Simulation summary

Formula; Space group; Theory; Result
tetragonal Ba2CrSbSO5; I4mm, tetragonal; r2SCAN; formation energy -2.12 eV per atom
tetragonal TiV2Si2; P4/mbm, tetragonal; r2SCAN; volume per atom 13.6 Å³/atom
BaAsO3; Fm-3m; PBEsol; "directionally averaged hole effective mass (harmonic mean) 0.626 m_e; VRH shear modulus G 81.08 GPa; Young's modulus E in the Hill approximation 205.9 GPa; isotropic Poisson ratio (VRH) 0.270; polycrystalline longitudinal elastic wave velocity vl 6.196 km s⁻¹"
tetragonal Ru4RhAl5; P4/m, tetragonal; PBEsol; "lowest optical phonon frequency at Γ (imaginary shown as negative) 135.3 cm⁻¹; ρph(300 K) in the ab plane 10.78 μΩ cm; c-axis electron-phonon resistivity at 300 K 7.338 μΩ cm; λep 0.302; electronic mean free path ℓ at 300 K 9.778 nm"